DFT results

Sn2PtS3Se3 in #156, -1.6% (0001) biaxial strain
functional: HSE06+D3
volume per atom: 23 Å3/atom

K2Ga2O2TeS in #25
functional: r2SCAN meta-GGA
ΔHf: -1.2 eV/atom

rhombohedral Al4C3, shear strain of +3.38% between the [0001] and [11-20] directions
functional: LDA (VWN)
calculated band gap: 1.3 eV
measured: unstrained Al4C3 (R-3m): band gap = 3.0 eV (approximate value)

BaCu2Sn2 in P4/nmm
functional: r2SCAN+D3(BJ)
remark: doubtful: it includes the strain energy of another functional's geometry
ΔHf: -0.3 eV/atom

ZrCo6P4 in #187, +2.4% (10-10) biaxial strain
functional: PET-OMat-S (machine-learned potential)
strain energy per atom: 14.72 meV per atom
mean in-plane stress σ∥ (positive = tensile): 8.256 GPa

Lu6Ga2N in #225
functional: WC
calculated band gap: 0.0 eV

MgZn3SeTe3 in #160, constrained to the MgCd3SeTe3 lattice
functional: GGA-PBEsol
harmonic mean of the directional hole effective masses: 0.174 m_e
VRH shear modulus G: 18.69 GPa
VRH Young's modulus: 43.87 GPa
elastic stiffness coefficient c11: 51.00 GPa
elastic stiffness coefficient c12: 10.19 GPa

SnBrCl in #65
functional: r2SCAN meta-GGA
volume per atom: 34 Å3/atom

RbCdCO3F in #187
functional: PBEsol+D3(BJ)
ΔHf: -1.8 eV/atom

CoAg4Cu5 in P3m1
functional: SOGGA
DOS within ~0.2 eV of EF: 0.454 states/eV per atom
spin polarization P close to the Fermi level: -31.13 %
highest spin magnetic moment among all atomic sites: 1.719 μ_B

V6NiSn in #200
functional: SevenNet-l3i5 (machine-learned potential)
softest optical mode frequency at q = 0 (negative if unstable): 128.1 cm-1

Ti3ZrO in #221
functional: MACE-MPA-0 (machine-learned potential)
ΔHf: -1.1 eV/atom